DFT results

| compound | symmetry | case | theory | result |
|---|---|---|---|---|
| Sr3PbS4 | Pmmm | on the lattice of Sr3PbSe4 | r2SCAN | lowest optical phonon at the zone centre (negative if imaginary) -88.79 cm⁻¹; mean electronic relative permittivity 5.410; long-wavelength refractive index (mean over directions) 2.326 |
| CsRbInGaO4 | I-4, #82 | under an applied pressure of 6 GPa | r2SCAN | lowest optical phonon at the zone centre (negative if imaginary) 82.07 cm⁻¹; mean electronic relative permittivity 3.414; long-wavelength refractive index (mean over directions) 1.848; birefringence (extraordinary less ordinary index) -0.052 |